Compound  Symmetry  System  Theory  Remark  Result
Rh3NiGa2  P-3m1  -  r²SCAN  -  D(E) averaged from about 0.2 eV below to about 0.2 eV above E_F 0.491 states/eV per atom; electron spin polarization in an energy window around E_F -61.04 %; largest on-site spin moment 1.043 μ_B
Nb2CSi(11-20) surface  P63/mmc  6.4-Å-thick slab  PBEsol  -  D(E) averaged from about 0.2 eV below to about 0.2 eV above E_F 0.522 states/eV per atom
Nb2IrPd(110) surface  P4/mmm  6.0-Å-thick slab  HSE06  -  D(E) averaged from about 0.2 eV below to about 0.2 eV above E_F 0.535 states/eV per atom
TiSiNbGe3  C2  -  PBEsol  -  D(E) averaged from about 0.2 eV below to about 0.2 eV above E_F 0.322 states/eV per atom; G_VRH 107.3 GPa; Young's modulus E in the Hill approximation 259.0 GPa; Hill-averaged Poisson ratio 0.207; polycrystalline P-wave velocity 6.439 km s⁻¹; aggregate shear-wave velocity V_S 3.914 km s⁻¹
CeOsSi3  I4mm  (100) surface, 8.3 Å film  r2SCAN+rVV10  -  D(E) averaged from about 0.2 eV below to about 0.2 eV above E_F 0.922 states/eV per atom
Ti2TaMo3  -  (110)-cut slab, ≈9 Å thick, Ti → W substitution at the outermost Ti sites  r²SCAN  -  D(E) averaged from about 0.2 eV below to about 0.2 eV above E_F 0.783 states/eV per atom
Ni7As2Te  I4/mmm  (100) surface, 7.6 Å film  PBEsol  -  D(E) averaged from about 0.2 eV below to about 0.2 eV above E_F 0.789 states/eV per atom
Y4Zn3Al(10-10) surface  R-3m  5.8-Å-thick slab  HSE06  -  D(E) averaged from about 0.2 eV below to about 0.2 eV above E_F 0.701 states/eV per atom
Sn3Se4  R-3m  -  HSE06  -  D(E) averaged from about 0.2 eV below to about 0.2 eV above E_F 0.342 states/eV per atom
Ir2Si  Fm-3m  -  WC  -  D(E) averaged from about 0.2 eV below to about 0.2 eV above E_F 0.841 states/eV per atom; avg. Fermi velocity v_F 6.384 10⁵ m/s
LiSnS2(11-20) surface  R-3m  9.4-Å-thick slab  r²SCAN  -  D(E) averaged from about 0.2 eV below to about 0.2 eV above E_F 0.170 states/eV per atom
Zr5TiZn6(010) surface  Cmmm  6.9-Å-thick slab  r2SCAN+rVV10  doubtful  D(E) averaged from about 0.2 eV below to about 0.2 eV above E_F 0.845 states/eV per atom
Hf4BiAsP2(11-20) surface  P-6m2  5.6-Å-thick slab  HISS  -  D(E) averaged from about 0.2 eV below to about 0.2 eV above E_F 0.202 states/eV per atom
Sc2Zn2Sn(100) surface  P4/mbm  10.2-Å-thick slab  PBEsol  -  D(E) averaged from about 0.2 eV below to about 0.2 eV above E_F 0.727 states/eV per atom
Bi2AsS  R-3m  (11-20) surface, 4.0 Å film  HSE06  -  D(E) averaged from about 0.2 eV below to about 0.2 eV above E_F 0.331 states/eV per atom
VMn3Te8  R-3m  freestanding sheet, 2-layer  HSE06  -  D(E) averaged from about 0.2 eV below to about 0.2 eV above E_F 0.284 states/eV per atom; electron spin polarization in an energy window around E_F 61.07 %; largest on-site spin moment 3.951 μ_B